Simulation summary

## Cr3Si-type Nb3Rh, substitutional gold on the rhodium site (Au_Rh), 12.5% Au doping
hybrid DFT (HSE06) results
density of electronic states g(E) within roughly 0.4 eV on either side of the Fermi level: 0.652 states/eV per atom

## SmCo2Ge2 [I4/mmm]
PBEsol+DMFT results
largest long-lived d-shell local moment in the paramagnetic state: 0.200 μB
max. instantaneous d moment: 1.418 μB
QP mass enhancement: 1.324

## TaNbMoRh [F-43m], neutral antisite rhodium on the niobium sublattice (Rh_Nb), supercell size: 32 atoms, reference: pure elements
DFT (r2SCAN) results
formation enthalpy: 0.13 eV

## Co8Ni [I4/mmm], neutral cobalt monovacancy (V_Co) (next to 10 Co and 2 Ni), in the cobalt-rich limit, using a cell of 27 atoms
DFT-PBEsol results
formation enthalpy: 1.97 eV

## Nb4W2Mo3 [P-3m1], substitutional hafnium on the niobium site (Hf_Nb) (14-fold site), 1-in-16 replacement
DFT-PBEsol results
substitution energy: 0.24 eV

## RhCuAl2 [Cmme]
DFT-PBEsol results
cell volume per atom: 13.1 A^3/atom

## NaPdO6I [P312]
hybrid DFT (HSE06) results
calculated maximum gap around the Fermi energy: 3.412 eV
calculated E_LUMO − E_HOMO: 3.412 eV

## VSn2S2Se4 [Cm]
HSE06+D3(BJ) results
density of electronic states g(E) within roughly 0.2 eV on either side of the Fermi level: 0.131 states/eV per atom
DOS spin polarization near EF: 83.70 %
maximum local spin moment: 1.526 μB